Computed values

At the r²SCAN+U level, CdCrF6 (space group R-3, rhombohedral) shows a mass-specific isochoric heat capacity at 298 K of 0.594 J g⁻¹ K⁻¹. According to HSE06+SOC, electrons in HgZn2Te3 (space group Cc, monoclinic) has a max. power factor/τ (Seebeck magnitude ≥ 100 μV/K, T = 600 K) of 3.1 ×10¹⁰ W/(m K² s). According to DFT (r2SCAN), Cu2Cr3HfS8 (space group Pmna) has a per-axis rms displacement of Cu atoms from equilibrium at 0 K of 0.046 Å, a per-axis rms displacement of Cr atoms from equilibrium at 0 K of 0.042 Å, a per-axis rms displacement of Hf atoms from equilibrium at 0 K of 0.035 Å and a per-axis rms displacement of S atoms from equilibrium at 0 K of 0.048 Å. According to DFT (r2SCAN), MgB4 (space group Pnma) has a per-axis rms displacement of Mg atoms from equilibrium at 298 K of 0.094 Å and a per-axis rms displacement of B atoms from equilibrium at 298 K of 0.062 Å.